Calculated properties

Formula	Case	Functional	Remark	Frequency of resonant phonon scattering [THz]
4H-SiC	Mg at the C position, 4H polytype, quasi-cubic (k) C site, neutral, Mg relaxed off the site, like an interstitial beside a vacancy	PBEsol (partly with r2SCAN force constants) + T-matrix	not checked against measurements; from a small supercell, whose images affect the defect strongly	5.2